{"compound": "Mg3Pd4Al2", "space_group": "P-3m1", "system": "(0001) surface, 8.4 Å film", "method": "HSE03", "density of states within about 0.2 eV of the Fermi level [states/eV per atom]": 0.300}
{"compound": "Ge3Sn2Pb3", "space_group": "Fmm2", "method": "OFR2", "remark": "doubtful: it includes the strain energy of another functional's geometry", "energy of mixing from Ge3Sn5 and Ge3Pb5 in the Fmm2 structure [meV/atom]": 17.14}
{"compound": "Fe3Si", "space_group": "Fm-3m", "system": "Sn substituting for Si, 1 in 8", "method": "r2SCAN meta-GGA", "density of states within about 0.4 eV of the Fermi level [states/eV per atom]": 0.750, "spin polarisation near the Fermi level [%]": -45.29, "largest spin moment on one atom [μB]": 2.698}
{"compound": "Sn2TeS6", "space_group": "P-31m", "system": "2D sheet, N = 2 layers", "method": "DFT-LDA", "calculated band gap [eV]": 1.08}
{"compound": "Pd8InSn2", "space_group": "Immm", "system": "(001) surface, 6.1 Å film", "method": "PET-OMat-S (machine-learned potential)", "surface energy [J/m2]": 1.24}
{"compound": "SnAl4Ag3Ba2", "space_group": "C222", "method": "DFT-LDA", "density of states within about 0.4 eV of the Fermi level [states/eV per atom]": 0.548}
{"compound": "CsCl-type RuV", "system": "W_V defect, 1-in-16 replacement", "method": "r2SCAN meta-GGA", "substitution energy [eV]": 1.15}
{"compound": "Mn2TaS6", "space_group": "C2/m", "system": "2D sheet, number of layers: 1", "method": "r²SCAN+rVV10", "cleavage energy [J/m2]": 0.33}
{"compound": "Al2CuPd", "space_group": "P4/mmm", "system": "neutral V_Pd defect, pure-element reservoirs, 32-atom supercell", "method": "r²SCAN+SOC", "remark": "doubtful: it includes the strain energy of another functional's geometry", "formation energy [eV]": 1.83}
{"compound": "Pt5AlSn", "space_group": "P4/mmm", "system": "neutral Sn-on-Pt antisite (12-fold site), 28-atom cell", "method": "r²SCAN+SOC", "density of states within about 0.4 eV of the Fermi level [states/eV per atom]": 0.262}
{"compound": "TiVW4N6", "space_group": "Pm", "system": "neutral N vacancy (site 1 of 6), 24-atom cell, from the pure elements", "method": "PET-OMat-S (machine-learned potential)", "formation energy [eV]": 1.70}
{"compound": "Bi2CuK3Cs2", "space_group": "R3m", "method": "PET-OMat-S (machine-learned potential)", "volume [Å³/atom]": 42.3}
{"compound": "AgScRb2F6", "space_group": "R-3", "method": "r2SCAN meta-GGA", "calculated widest gap near the Fermi level [eV]": 3.847, "calculated gap between filled and empty levels [eV]": 3.847}
{"compound": "Ga2Mn2Ge", "space_group": "P-3m1", "method": "DFT (PBEsol)", "volume [Å³/atom]": 14.4}
{"compound": "ScYSe2", "space_group": "P4/mmm", "method": "DFT-LDA", "density of states within about 0.4 eV of the Fermi level [states/eV per atom]": 0.633}
{"compound": "ZrLa2CaO6(11-20) surface", "space_group": "R-3", "system": "film thickness 8.9 Å", "method": "HSE06 hybrid DFT", "calculated band gap [eV]": 4.68}
{"compound": "In7Pd3", "space_group": "Im-3m", "method": "r2SCAN meta-GGA", "density of states within about 0.4 eV of the Fermi level [states/eV per atom]": 0.219}
{"compound": "NiPtFe2", "space_group": "R-3m", "method": "HSE12s", "net magnetic moment [μB/atom]": 1.98}
{"compound": "CuIr3", "space_group": "C2/m", "system": "neutral Cu_Ir defect (next to 4 Cu and 8 Ir), 36-atom host supercell", "method": "r2SCAN meta-GGA", "density of states within about 0.4 eV of the Fermi level [states/eV per atom]": 0.889}
{"compound": "TaSn3S8", "space_group": "P2/m", "system": "neutral S vacancy (site 2 of 4), 24-atom cell", "method": "r²SCAN+D3(BJ)", "density of states within about 0.4 eV of the Fermi level [states/eV per atom]": 0.178}
{"compound": "In3Ti(100) surface", "space_group": "I4/mmm", "system": "film thickness 8.3 Å", "method": "HSE06 hybrid DFT", "calculated band gap [eV]": 0.00}
{"compound": "AuPd6Sb2(010) surface", "space_group": "C2/m", "system": "film thickness 6.2 Å", "method": "HSE06 hybrid DFT", "remark": "doubtful: it includes the strain energy of another functional's geometry", "surface energy [J/m2]": 1.08}
{"compound": "BeCd3S2Te2", "space_group": "R3m", "system": "(11-20) surface, 8.4 Å film", "method": "HSE12", "calculated band gap [eV]": 2.68}
{"compound": "Pt2YMgSi2(11-20) surface", "space_group": "P-3m1", "system": "film thickness 4.2 Å", "method": "r²SCAN+SOC", "surface energy [J/m2]": 1.46}